{"formula": "reaction Al(C2H5)3* → Al(C2H5)2* + C2H5* on Al/Sc-terminated Al3Sc(111) precovered with 2.5 (MeCp) per nm²", "case": "slab area 2.03 × 10⁻¹⁴ cm² per cell", "xc": "harmonic transition-state theory on RPBE//rev-vdW-DF2", "remark": "the layer rearranges into a higher form than its reference, and a lower one may exist; may include a further rebuilding of the surface; any barrier to entering the layer is left out; may be too fast, as any rise to the separated fragments isn't counted", "log10(reaction probability per collision from the gas) at 300 °C, site blocking by the layer ignored": -30.2}
{"formula": "HfO2", "sg": "Pca21", "case": "C on O's site, on the O site with 4 Hf neighbours at a mean 2.18 Å, net spin 1 μB at charge +3 and 0 μB at charge +2", "xc": "HSE06 hybrid DFT", "remark": "it has rearranged away from the named sites; such values missed their lab check", "Franck–Condon relaxation energy in charge state +3 after a vertical transition from charge state +2 [eV]": 1.21, "Huang–Rhys factor in charge state +3, starting from the geometry of charge state +2": 34, "effective harmonic phonon energy of the q = +3 potential energy curve in the +3/+2 configuration coordinate diagram [meV]": 30, "Franck–Condon relaxation energy in charge state +2 after a vertical transition from charge state +3 [eV]": 1.16, "Huang–Rhys factor in charge state +2, starting from the geometry of charge state +3": 34, "effective harmonic phonon energy of the q = +2 potential energy curve in the +3/+2 configuration coordinate diagram [meV]": 29}
{"formula": "4H-SiC (P63mc) with Se on 6.25% of the C sites (3.0×10²¹ cm⁻³)", "case": "periodic array of neutral dopants, site beside 4 Si (hexagonal), at the undoped r2SCAN lattice, site symmetry 3m, no spin-orbit coupling", "xc": "LAK on r2SCAN geometries", "remark": "not checked against measurements; the structure may be peculiar to so small a cell; another form is close in energy, and other methods may prefer it", "theoretical mean energy of the in-gap dopant band (VBM = 0) [eV]": 1.02, "theoretical in-gap impurity band minimum (energy above the VBM) [eV]": 0.00, "theoretical upper edge of the in-gap impurity band relative to the VBM [eV]": 1.58, "occupancy of the in-gap impurity band [%]": 100, "Se contribution to the impurity band in the band gap [%]": 10, "weight on the first coordination shell of Se of the impurity band (IB) within the bandgap [%]": 37}
{"formula": "IGZO (InGaZnO₄)", "sg": "P2/m", "case": "(Vac_Zn–N_O) defect complex, cations ordered, O site, first shell of 2 Ga + 2 Zn with mean distance 1.99 Å, m_tot = 1 μB at q = +2 and 2 μB at q = +1, metastable (not lowest-energy) state at q = +2", "xc": "DD-r2SCAN", "remark": "the same atoms are lower as another defect; such values missed their lab check", "vertical emission energy for radiative electron capture at charge state +2 [eV]": 0.46, "E_opt (vertical), electron photoionization to the conduction band from charge +1 [eV]": 4.05, "E_opt (vertical), hole photoionization to the valence band from charge +2 [eV]": 3.62}
{"formula": "AgScP₂Se₆ monolayer isostructural with monolayer CuInP₂S₆", "case": "relaxed from a polar start, dipole up", "xc": "HSE06 on r2SCAN+rVV10 geometries", "remark": "not checked against measurements; it has no polar well", "theoretical energy gap [eV]": 2.6}
{"formula": "ZrSe₂ under SnSSe (Se-Sn-S from the bottom), AbC BaC-stacked bilayer", "case": "site order bottom to top, uppercase = anion, coherently strained layers", "xc": "HSE06-D3(BJ) on r2SCAN+rVV10 geometries", "remark": "not checked against measurements", "electrostatic potential of the top vacuum region relative to the bottom one [mV]": -357.2}
{"formula": "a single Fe adatom at a close-packed step of Au(100)", "xc": "GGA-PBEsol", "remark": "the same calculation in r2SCAN+rVV10 missed its lab check on metal adatoms", "adsorption energy at the step foot, relative to the free atom (negative = bound) [eV]": -4.244}
{"formula": "gas-phase dissociative electron attachment e⁻ + SeCl(NEt2) → Se(NEt2) + Cl⁻", "xc": "B2GP-PLYP-D3(BJ)//ωB97X-D3(BJ)", "remark": "not checked against measurements", "0 K thermochemical threshold energy [eV]": -1.05}
{"formula": "wurtzite gallium nitride", "sg": "P6₃mc", "case": "Ir_Ga, charge -1, spin 3/2, about C3v symmetry, nucleus: Ga with 4 N at 1.90 to 1.96 Å, 3.19 Å from the atom with the most spin, mean of 6 alike", "xc": "HSE06 hybrid DFT", "remark": "the isotropic part lacks core polarization", "smallest-magnitude principal value of the ⁶⁹Ga hyperfine tensor [MHz]": -0.44, "middle principal value of A(⁶⁹Ga) by magnitude [MHz]": -1.76, "principal value of A(⁶⁹Ga) with the greatest magnitude [MHz]": -2.95}
{"formula": "Ca,W-codoped polar orthorhombic ZrO₂ (Pca2₁) with 3.12% Ca and 3.12% W on the cation sites", "case": "zero stress, single Zr₃₀CaWO₆₄ SQS, single domain, axis 1 ∥ long axis, axis 3 ∥ P (fluorite reference)", "xc": "r2SCAN+rVV10", "remark": "not checked against measurements", "elastic tensor component C11 [GPa]": 346, "elastic tensor component C22 [GPa]": 373, "elastic tensor component C33 [GPa]": 360, "elastic tensor component C23 [GPa]": 121, "elastic tensor component C13 [GPa]": 100, "elastic tensor component C12 [GPa]": 133}
{"formula": "indium nitride (InN)", "sg": "P6₃mc", "case": "(101̄0) cleavage, WZ, layer spacing at cut 2.05 Å, both faces In–N terminated", "xc": "r2SCAN meta-GGA", "remark": "not checked against measurements", "relaxed work of separation W_sep in the 1×1 surface cell (both surfaces combined) [J m-2]": 2.89, "unrelaxed work of separation (both surfaces combined) [J m-2]": 3.42, "maximum traction under rigid separation [GPa]": 25.1, "opening δ at σ_max [angstrom]": 0.45, "unrelaxed cleavage energy per broken bond [eV]": 2.17}
{"formula": "amorphous In-Zn oxide (In:Zn = 5:1)", "case": "In atom (bonded to 5 O; 3.74 Å from the defect) at interstitial H (charge -1; as a hydroxyl; nearest metals Zn at 2.5 Å, In at 2.7 Å, In at 2.9 Å, In at 2.9 Å and In at 3.1 Å)", "xc": "LAK on r2SCAN geometries", "remark": "such values missed their lab check, which had only other elements; a learned potential made the glass; it may ionize in a larger cell; metals trap two of the electrons, and in HSE06 such forms are almost never as stable as charge +1; includes a lasting rearrangement of the glass", "¹¹⁵In quadrupolar coupling constant C_Q [MHz]": 230}
{"formula": "the gas-phase ligand exchange RhF6 + Ga(CH3)3 → Rh(CH3)F5 + Ga(CH3)2F", "xc": "transition-state theory with Eckart tunneling on ωB97M-V//ωB97X-D3(BJ)", "remark": "not checked against measurements; in ωB97M-V at 300 °C it's limited by collisions, so only an upper bound; one step's saddle wasn't found in DFT; overstated, as the saddle lies below the reactants; the pair may be trapped as a complex", "log10 of the ratio of reaction rate to collision rate at 100 °C in the high-pressure limit": 0.0, "log10 of the ratio of reaction rate to collision rate at 200 °C in the high-pressure limit": 0.0, "log10 of the ratio of reaction rate to collision rate at 300 °C in the high-pressure limit": 0.0, "log10 of the ratio of reaction rate to collision rate at 400 °C in the high-pressure limit": 0.0}
{"formula": "4H-SiC(0001) with 1 ML of OH atop the surface Si atoms", "case": "band of the bend of OH bonded to Si (the higher in wavenumber of 2 such; one mode per cell) at the reacting site after the step O-H* + SiMe3(NMe2) → O-SiMe3* + HNMe2, computational cell 1.0 nm² in area", "xc": "GGA-PBEsol", "remark": "not checked against measurements; an idealized termination; the product may have lower forms; rough, from few k-points", "IR band intensity per simulation cell (sum over both field directions parallel to the surface) [km/mol]": 140}
{"formula": "Ru₂Al₃", "sg": "I4/mmm", "case": "iridium diffusion via vacancies, substitutional on the Al site, paired with an Al vacancy, chemical potentials limited by the elemental phases or spontaneous vacancy formation, competing compounds neglected", "xc": "r2SCAN meta-GGA", "remark": "this method missed its lab check; an upper bound; diffusion in real samples may be far faster", "Ru-rich activation energy for diffusion via equilibrium vacancies [eV]": 2.66, "Al-rich activation energy for diffusion via equilibrium vacancies [eV]": 3.93}
{"formula": "Si(111) with one F on each top Si atom", "case": "etch step (*Si)SiF3 + Cl(g) → *Si• + SiClF3(g) (Cl• breaking the last Si-Si back bond; once the site has reacted with 2 F2), periodic surface cell, 1.15 nm² in area", "xc": "r2SCAN+rVV10", "remark": "an adsorbed atom starts beneath the surface; without the halogen atom's spin-orbit coupling", "zero-point correction to the apparent activation barrier, measured from the separated reactants [eV]": -0.01, "ZPE correction to the adsorption energy before reaction [eV]": 0, "difference in zero-point vibrational energy between the separated products and the separated reactants [eV]": 0.02}
{"formula": "Y,V-codoped polar orthorhombic Hf₀.₅Zr₀.₅O₂ (Pca2₁) with 9.38% Y and 9.38% V on the cation sites", "case": "cell and ions relaxed to zero stress, single Hf₁₃Zr₁₃Y₃V₃O₆₄ SQS cell", "xc": "HSE06 on r2SCAN+rVV10 geometries", "remark": "not checked against measurements; the polar phase is strongly distorted", "theoretical energy gap (counting any defect levels) [eV]": 3.5}
{"formula": "cubic indium(III) oxide", "case": "(Vac_In–Sn_In) defect complex, In sites: CN = 6 to O, d_avg = 2.18 Å, and CN = 6 to O, d_avg = 2.19 Å, M = 1 μB (q = -1), 0 μB (q = -2), metastable at q = -2", "xc": "HISS", "remark": "one charge is never the lowest (negative U); such values missed their lab check", "Franck–Condon relaxation energy in charge state -1 after a vertical transition from charge state -2 [eV]": 1.20, "Huang–Rhys factor in charge state -1, starting from the geometry of charge state -2": 34, "effective harmonic phonon energy of the q = -1 potential energy curve in the -1/-2 configuration coordinate diagram [meV]": 32, "Franck–Condon relaxation energy in charge state -2 after a vertical transition from charge state -1 [eV]": 1.30, "Huang–Rhys factor in charge state -2, starting from the geometry of charge state -1": 33, "effective harmonic phonon energy of the q = -2 potential energy curve in the -1/-2 configuration coordinate diagram [meV]": 37}
{"formula": "decomposition of surface-bound CH₂N to surface-bound CH₂ and nitrogen adatom on Pt(111)", "xc": "harmonic transition-state theory on r2SCAN+rVV10//rev-vdW-DF2", "remark": "the same calculation in rev-vdW-DF2 missed its lab check on barriers", "log10(k1/s⁻¹), forward step, T = 200 °C": -6.6, "log10(k1/s⁻¹), forward step, T = 300 °C": -3.1, "log10(k1/s⁻¹), forward step, T = 400 °C": -0.6, "log10 of the reverse rate constant in s⁻¹ at 300 °C, per site at unit coverages": -1.5}
{"formula": "amorphous oxide of Ga and Zn in the atomic ratio 1:2", "case": "Zn atom (bonded to 4 O; 3.43 Å from the defect) at an O vacancy (charge 0; the missing O was bonded to 1 Ga and 3 Zn; nearest metals Ga at 1.4 Å, Zn at 1.6 Å, Zn at 2.2 Å, Zn at 2.3 Å and Zn at 3.2 Å)", "xc": "LAK on r2SCAN geometries", "remark": "such values missed their lab check; a learned potential made the glass", "⁶⁷Zn NMR quadrupolar coupling parameter C_Q [MHz]": 39.7}
{"formula": "SiOₓ glass (x = 1.5, simulated as Si₄₄O₆₆)", "case": "reaction Si-O + H2 → Si-H + H-O of one molecule with one Si-O bond, a 1.62 Å bond chosen as representative, in a 148° Si–O–Si bridge, with 3 O and 1 Si on the attacked Si and 2 Si on the leaving O", "xc": "r2SCAN+rVV10", "remark": "the glass is a bond-switching model", "ZPE correction to the energy of the reactant complex (relative to the isolated molecule and pristine glass) [eV]": 0.09, "transition-state ΔZPE with respect to the free molecule and the bare glass [eV]": 0.13, "zero-point energy correction to the reaction energy (relative to the free gas and the empty glass) [eV]": 0.24}
{"formula": "amorphous multicomponent oxide with In, Ga and Zn cations in a mole ratio of 2:1:3", "case": "Ga atom (with a share of the trapped electrons; neighbours O at 1.84, 1.92 and 1.95 Å; nearest metal In at 2.67 Å; 3.8 Å from the defect) at interstitial H (charge -1; as a hydroxyl; nearest metals In at 2.5 Å, In at 2.5 Å, Zn at 2.9 Å, In at 2.9 Å and Zn at 3.0 Å)", "xc": "r2SCAN meta-GGA", "remark": "a learned potential made the glass; metals trap two of the electrons, and in HSE06 such forms are almost never as stable as charge +1; includes a lasting rearrangement of the glass", "excess s-electron population in the atomic sphere over that of the same atom in the absence of the defect": 0.10}
{"formula": "tantalum trialuminide (TaAl₃)", "sg": "I4/mmm", "case": "D0_22, constant P = 4 GPa, tension ∥ [100], other stress components relaxed, stress and strain relative to the hydrostatically compressed cell", "xc": "r2SCAN meta-GGA", "[010] lateral strain at a longitudinal tensile strain of 1% [%]": -0.4, "[010] lateral strain at a longitudinal tensile strain of 2.5% [%]": -0.9, "[010] lateral strain at a longitudinal tensile strain of 5% [%]": -1.7, "[010] lateral strain at a longitudinal tensile strain of 7.5% [%]": -2.5, "[010] lateral strain at a longitudinal tensile strain of 10% [%]": -3.5, "[010] lateral strain at a longitudinal tensile strain of 12.5% [%]": -4.6}
{"formula": "zinc-blende InP", "sg": "F-43m", "case": "Na on In's site, charge -1, spin 1/2, about C3v symmetry, nucleus: Na with 4 P at 2.66 to 2.79 Å, part of the defect, 2.79 Å from the atom with the most spin", "xc": "HSE06 hybrid DFT", "²³Na quadrupolar coupling constant CQ [MHz]": 2.83, "nuclear quadrupole coupling asymmetry η": 0.00, "Voronoi spin population of the atom [electrons]": 0.057, "spin-up minus spin-down p occupation in the atom's PAW sphere [electrons]": 0.007}